Compound & System & Method & Remark & Result \\
\hline
CH3 adsorbed on Ru/Si-terminated CsCl-type RuSi(110) precovered with 3.1 PF3 per nm² & 0.97 nm² cell & rev-vdW-DF2 & - & net Bader charge on the adsorbate -0.20 e; work function change on adsorption -0.04 eV; highest harmonic wavenumber of the adsorbate 3077 cm-1 \\
atomic F adsorbed on Si-terminated PtSi(011) (axes b < a < c) precovered with 12.7 Pt per nm² & 1.58 nm² cell & rev-vdW-DF2 & the surface itself rearranges; the layer has a lower arrangement that the search missed; the layer is metastable & net Bader charge on the adsorbate -0.85 e; work function change on adsorption 0.16 eV; highest harmonic wavenumber of the adsorbate 634 cm-1 \\
Rh(MeCp)(chd) adsorbed on Rh(211) precovered with 7.3 CO per nm² & 1.78 nm² cell, chd: 1,3-cyclohexadiene & rev-vdW-DF2 & - & net Bader charge on the adsorbate 0.65 e; work function change on adsorption -1.35 eV; highest harmonic wavenumber of the adsorbate 3126 cm-1 \\
Al(N(CH3)2)3Cl adsorbed on Al-terminated D023-ZrAl3(110) & - & rev-vdW-DF2 & - & net Bader charge on the adsorbate -1.17 e; work function change on adsorption (one adsorbate per 2.45 nm²) -0.25 eV; highest harmonic wavenumber of the adsorbate 3064 cm-1 \\